{"formula": "B1 Ga1 Nb4", "sg": "Cmcm", "xc": "r2SCAN meta-GGA", "mass per unit volume [g cm⁻³]": 8.20, "decomposition energy ΔEd (compound minus competing phases) [meV/atom]": 113, "cohesive energy Ec [eV atom⁻¹]": 6.14, "total density of states (TDOS) at EF [per eV per atom]": 0.51}
{"formula": "1T-PtS2", "sg": "P-3m1", "case": "(0001)-oriented surface", "xc": "r²SCAN+rVV10", "E_vac − E_VBM [eV]": 5.99}
{"formula": "Te2 V1", "sg": "P-6m2", "xc": "r²SCAN+rVV10", "hyperbolic window width ΔE [eV]": 0.00, "C*ab": 4, "CIE L*": 69, "CIELAB a*": 0.00, "CIELAB b*": -4, "planar-surface αs [%]": 57}
{"formula": "Ga1 Ge3 Pr3", "sg": "Imm2", "case": "(112)-oriented surface", "xc": "r2SCAN meta-GGA", "specific surface energy [J m⁻²]": 0.88}
{"formula": "Co1 Sn2", "sg": "I4/mcm", "case": "(211)-oriented surface", "xc": "r2SCAN meta-GGA", "specific surface energy [J m⁻²]": 0.78}
{"formula": "Ba2Cu2ThS5", "sg": "C2/m", "xc": "r²SCAN+rVV10", "lattice thermal conductivity along the most conductive direction at 300 K (BTE, r2SCAN) [W m-1 K-1]": 3.00}
{"formula": "Co2 Ge2 Y1", "sg": "I4/mmm", "case": "(116)-oriented surface", "xc": "r2SCAN meta-GGA", "work function Φ [eV]": 4.11}
{"formula": "ordered Zr0.25Ti0.75N", "sg": "Cmmm", "xc": "Meep, on r²SCAN", "extinction ratio of the wire-grid polariser at a wavelength of 365 nm [dB]": 8.4, "WGP transmittance at 365 nm [%]": 73}